Calculated properties

GGA-PBEsol gives Hg3Zn4Te7 [Cm] (remark: without LO-TO splitting) a highest Γ-point phonon frequency of 184 cm^-1.
GGA-PBEsol gives Ba2SbTaO6 [R-3] (pressure: 6 GPa) (remark: without LO-TO splitting) a highest Γ-point phonon frequency of 783 cm^-1.
PET-OMat-S (machine-learned potential) predicts that CuAuIn [Imma] (remark: without LO-TO splitting) has a highest Γ-point phonon frequency of 209 cm^-1.
PET-OMat-S (machine-learned potential) predicts that a sheet of TiSe2 (remark: without LO-TO splitting) has a highest Γ-point phonon frequency of 300 cm^-1.
GGA-PBEsol gives SrGeF [R-3m] (remark: without LO-TO splitting) a highest Γ-point phonon frequency of 273 cm^-1.
MACE-MPA-0 (machine-learned potential) gives MgIn2 [I4/mmm] (remark: without LO-TO splitting) a highest Γ-point phonon frequency of 173 cm^-1.
MACE-MPA-0 (machine-learned potential) gives PdPtSi2 [P4mm] (remark: without LO-TO splitting) a highest Γ-point phonon frequency of 353 cm^-1.
PET-OMAD-S (machine-learned potential) predicts that BiSbSeTe2 [C2] (remark: without LO-TO splitting) has a highest Γ-point phonon frequency of 178 cm^-1.
PET-MAD-S 1.6 (machine-learned potential) gives Ga2AlAs2P [Imm2] (remark: without LO-TO splitting) a highest Γ-point phonon frequency of 408 cm^-1.
PET-MAD-S 1.6 (machine-learned potential) predicts that InAlWSe6 [P-31c] (remark: without LO-TO splitting) has a highest Γ-point phonon frequency of 302 cm^-1.
MACE-MPA-0 (machine-learned potential) gives Fe3Co3Ni4 [P3m1] (remark: without LO-TO splitting) a highest Γ-point phonon frequency of 278 cm^-1.
vdW-DF gives Mg2CuAlTe4 [I-42m] (remark: without LO-TO splitting) a highest Γ-point phonon frequency of 292 cm^-1.
PET-OMat-S (machine-learned potential) gives La2NiLiSn4 [Amm2] (remark: without LO-TO splitting) a highest Γ-point phonon frequency of 477 cm^-1.
rigid-ion Morse (force field) gives Mg2Sc2O5 [P6_3/mmc] (remark: without LO-TO splitting) a highest Γ-point phonon frequency of 927 cm^-1.
PET-OMat-S (machine-learned potential) predicts that CdHg3STe3 [Amm2] (remark: without LO-TO splitting) has a highest Γ-point phonon frequency of 205 cm^-1.
GGA-PBEsol predicts that Sc2MnFeIr2Al2 [P-4m2] (remark: without LO-TO splitting) has a highest Γ-point phonon frequency of 346 cm^-1.
GGA-PBEsol predicts that Au4Ag2Sn3 [C2/m] (remark: without LO-TO splitting) has a highest Γ-point phonon frequency of 162 cm^-1.
GGA-PBEsol predicts that FeRh4ZnCd2 [P4/mmm] (remark: not the ground state; without LO-TO splitting) has a highest Γ-point phonon frequency of 242 cm^-1.
GFN1-xTB (tight binding) gives HfSi5N8 [I-4] (remark: without LO-TO splitting) a highest Γ-point phonon frequency of 855 cm^-1.
rVV10 predicts that C6H8B2Te4 [P-1] (remark: without LO-TO splitting) has a highest Γ-point phonon frequency of 3087 cm^-1.
MACE-MPA-0 (machine-learned potential) gives Sr2PtO4 [Cmmm] (remark: without LO-TO splitting) a highest Γ-point phonon frequency of 495 cm^-1.
SevenNet-l3i5 (machine-learned potential) predicts that Cs2RuF6 [P-3m1] (remark: without LO-TO splitting) has a highest Γ-point phonon frequency of 547 cm^-1.
GGA-PBEsol gives Pb3P4 [P-43m] (remark: without LO-TO splitting) a highest Γ-point phonon frequency of 262 cm^-1.
PET-MAD-S 1.6+D3(BJ) (machine-learned potential) predicts that AgScF4 [P4/mmm] (remark: without LO-TO splitting) has a highest Γ-point phonon frequency of 473 cm^-1.